Crystal & Space group & Case & Functional & Result \\
\hline
BaAg$_{2}$SnSe$_{2}$S$_{2}$ & C2, No. 5 & 119Sn Mössbauer spectrum & r2SCAN+rVV10 & isomer shift at Sn nuclei (CaSnO$_{3}$ or SnO$_{2}$ standard) 1.47 mm/s; electric quadrupole splitting at the tin nucleus 0.13 mm/s; EFG V$_{zz}$ (Sn) -1.35 ×10²¹ V/m²; asymmetry parameter of the electric field gradient at Sn 0.89 \\
Ag$_{2}$SnSe$_{2}$ & R$\bar{3}$m, No. 166 & 119Sn Mössbauer spectrum & r2SCAN & isomer shift at Sn nuclei (CaSnO$_{3}$ or SnO$_{2}$ standard) 3.71 mm/s; electric quadrupole splitting at the tin nucleus -0.21 mm/s; EFG V$_{zz}$ (Sn) 2.55 ×10²¹ V/m²; asymmetry parameter of the electric field gradient at Sn 0.00 \\
Sc$_{7}$Sn & Fm$\bar{3}$m, No. 225 & 119Sn Mössbauer spectrum & r2SCAN & isomer shift at Sn nuclei (CaSnO$_{3}$ or SnO$_{2}$ standard) 1.67 mm/s; electric quadrupole splitting at the tin nucleus -0.04 mm/s; EFG V$_{zz}$ (Sn) 0.49 ×10²¹ V/m²; asymmetry parameter of the electric field gradient at Sn 0.00 \\
K$_{3}$Tl$_{3}$SnO$_{8}$ & R$\bar{3}$m, No. 166 & 119Sn Mössbauer spectrum & r2SCAN & isomer shift at Sn nuclei (CaSnO$_{3}$ or SnO$_{2}$ standard) 0.33 mm/s; electric quadrupole splitting at the tin nucleus -0.41 mm/s; EFG V$_{zz}$ (Sn) 4.93 ×10²¹ V/m²; asymmetry parameter of the electric field gradient at Sn 0.00 \\
Y$_{4}$SnPS$_{2}$ & P2/m, No. 10 & 119Sn Mössbauer spectrum & r2SCAN & isomer shift at Sn nuclei (CaSnO$_{3}$ or SnO$_{2}$ standard) 1.94 mm/s; electric quadrupole splitting at the tin nucleus -0.26 mm/s; EFG V$_{zz}$ (Sn) 3.13 ×10²¹ V/m²; asymmetry parameter of the electric field gradient at Sn 0.14 \\
BiSnTaO6 & P-31c & 119Sn Mössbauer spectrum & r2SCAN & isomer shift at Sn nuclei (CaSnO$_{3}$ or SnO$_{2}$ standard) 0.10 mm/s; electric quadrupole splitting at the tin nucleus -0.30 mm/s; EFG V$_{zz}$ (Sn) 3.57 ×10²¹ V/m²; asymmetry parameter of the electric field gradient at Sn 0.00 \\
LaPd$_{2}$SnAs & P4/nmm, No. 129 & 119Sn Mössbauer spectrum & r2SCAN & isomer shift at Sn nuclei (CaSnO$_{3}$ or SnO$_{2}$ standard) 1.73 mm/s; electric quadrupole splitting at the tin nucleus -0.14 mm/s; EFG V$_{zz}$ (Sn) 1.71 ×10²¹ V/m²; asymmetry parameter of the electric field gradient at Sn 0.00 \\
MnNiRhSn & I-4m2 & 119Sn Mössbauer spectrum & r2SCAN & isomer shift at Sn nuclei (CaSnO$_{3}$ or SnO$_{2}$ standard) 1.28 mm/s; electric quadrupole splitting at the tin nucleus 0.02 mm/s; EFG V$_{zz}$ (Sn) -0.23 ×10²¹ V/m²; asymmetry parameter of the electric field gradient at Sn 0.00 \\
Tl$_{2}$PaSn$_{2}$S$_{6}$ & C2/m, No. 12 & 119Sn Mössbauer spectrum & r2SCAN+rVV10 & isomer shift at Sn nuclei (CaSnO$_{3}$ or SnO$_{2}$ standard) 3.26 mm/s; electric quadrupole splitting at the tin nucleus -0.09 mm/s; EFG V$_{zz}$ (Sn) 1.08 ×10²¹ V/m²; asymmetry parameter of the electric field gradient at Sn 0.23 \\
In$_{6}$SnBi$_{4}$ & P$\bar{6}$m2, No. 187 & 119Sn Mössbauer spectrum & r2SCAN+rVV10 & isomer shift at Sn nuclei (CaSnO$_{3}$ or SnO$_{2}$ standard) 2.85 mm/s \\
Sr$_{3}$SnGe$_{3}$ & Cmcm, No. 63 & 119Sn Mössbauer spectrum & r2SCAN & isomer shift at Sn nuclei (CaSnO$_{3}$ or SnO$_{2}$ standard) 2.20 mm/s; electric quadrupole splitting at the tin nucleus 2.07 mm/s; EFG V$_{zz}$ (Sn) -24.9 ×10²¹ V/m²; asymmetry parameter of the electric field gradient at Sn 0.19 \\
Ba$_{2}$Pd$_{5}$Sn$_{4}$ & Fmmm, No. 69 & 119Sn Mössbauer spectrum & r2SCAN & isomer shift at Sn nuclei (CaSnO$_{3}$ or SnO$_{2}$ standard) 1.90 mm/s; electric quadrupole splitting at the tin nucleus 1.03 mm/s; EFG V$_{zz}$ (Sn) -11.5 ×10²¹ V/m²; asymmetry parameter of the electric field gradient at Sn 0.71 \\